crystal	space group	system	functional	remark	frequency of the lowest Γ-point optical mode (negative values denote imaginary frequencies) [cm-1]
tetragonal ErAlP₂O₈	I4̄m2	-	SevenNet-0 (machine-learned potential)	-	-83.58
tetragonal XeF₄	I4/m	under an applied pressure of 2 GPa	PBEsol+D3(BJ)	-	159.5
Sc3Ni2Hg	P4/mmm	-	PET-OMat-S (machine-learned potential)	-	63.17
Au4In3Sn3	P3m1	-	PET-OMat-S (machine-learned potential)	-	28.71
C20H10N4S2	P-1	at 1 GPa	r2SCAN+D3(BJ)	-	27.56
Mo5Ag3	C2/m	-	PET-OMat-S (machine-learned potential)	-	29.16
orthorhombic Mn₃PdNi₄	Pmm2	-	PET-OMat-S (machine-learned potential)	not the ground state	70.28
tetragonal BaNiGe₃	I4mm	-	MACE-MPA-0 (machine-learned potential)	-	100.6